We ran DFT-r2SCAN on TaGa2SbO8 (space group No. 7) and found that its E_form is -2.22 eV atom⁻¹. When La2YO4Br (space group P4/mmm) is calculated with DFT-HSE06, the computed smallest valence-to-conduction band separation at the same k-point is 4.26 eV. We ran r2SCAN+U on Mo2ZnO4 (space group No. 51) and found that its computed band gap Eg is 0.49 eV. We ran r2SCAN+U on barium indate (space group No. 62) and found that its modulus of rigidity (G) is 42 GPa and its elastic modulus is 112 GPa. We ran DFT-HSE06 on orthorhombic germanium monosulfide and found that its computed band gap Eg is 1.34 eV. Measurements on it find a band gap of 1.8 eV (orthorhombic). We ran DFT-r2SCAN on Nb2CaO4 (space group No. 60) and found that its electronic contribution to the dielectric constant from r2SCAN is 8.01. When Ac2Sn2O7 (space group Fd-3m) is calculated with DFT-HSE06, the magnetization M is 0.00 Bohr magnetons per atom. We ran Boltzmann equation in PET-MAD, on a structure that the potential relaxed and DFT didn't on CdPtO4H2 (space group No. 12) (temperature: 300) and found that its directionally averaged lattice contribution to the thermal conductivity at 300 K (MLFF + BTE) is 18.41 W/m-K, its maximum directional lattice thermal conductivity κ_lat at T = 300 K (BTE with MLIP force constants) is 27.81 W/m-K, its lowest principal lattice thermal conductivity (LTC) at 300 K from a phonon BTE calculation with a machine learning potential (MLP) is 7.67 W/m-K, its lattice thermal conductivity anisotropy ratio κ_max/κ_min at 300 K (BTE, machine-learned potential) is 3.62, its average lattice thermal conductivity without isotope scattering at 300 K from the Boltzmann transport equation with a machine-learned interatomic potential is 18.71 W/m-K and its mean frequency-normalised phonon linewidth at 300 K from MLIP-based Boltzmann transport is 1.67 %. We ran DFT-r2SCAN on K3ScAs2 (space group Ibam) and found that its density is 2.54 g/cm3, its decomposition energy (negative if stable) is -45 meV per atom and its cohesive energy Ec is 2.94 eV atom⁻¹. When In14AgSr8SbSe16S16 (space group No. 6) is calculated with HSEsol, the E_form is -1.12 eV atom⁻¹. We ran DFT-r2SCAN on MgCs2Br2Cl2 (space group No. 139) and found that its density is 3.52 g/cm3, its decomposition energy (negative if stable) is 44 meV per atom and its cohesive energy Ec is 3.26 eV atom⁻¹. When Bi2OF4 (space group C2/c) is calculated with a fit to the RPA's screening (on r2SCAN's bands), the range-separation parameter of the model dielectric function is 1.36 Å⁻¹. When the (110) face of AlZn2CuS4 (space group No. 121) (sites: 1) is calculated with RPA, on RPBE's structures, the E_ads^RPA(CO) is -0.57 eV. When Al2MgCaLi2N4 (space group No. 7) is calculated with r2SCAN+U ΔSCF, scaled to measurement, the estimated lowest 4f→5d absorption energy of Ce³⁺ is 1.90 eV. When CrNaCs2F6 (space group No. 225) is calculated with r2SCAN+U (remark: the magnetic order is undecided), the largest local moment is 2.43 Bohr magnetons, the magnetisation μ0M is 0.21 T and the energy by which FM order is favored over the best competing order is 0.0 meV per magnetic atom. We ran DFT-r2SCAN on the (103) face of W2IrAlY2O12 (space group No. 4) (on: cation) and found that its H2O adsorption energy (ΔE_ads) at a cationic metal or metalloid center is -1.72 eV, its NH3 adsorption energy (ΔE_ads) at a cationic metal or metalloid center is -2.20 eV and its adsorption energy difference (H2O minus NH3) at a metal or metalloid cation site is 0.48 eV.